Computed values

Within ωB97X-D3(BJ), gaseous Cl2⁺ (doublet, cation of: chlorine) is found to have a Cl-Cl distance of 1.878 Å.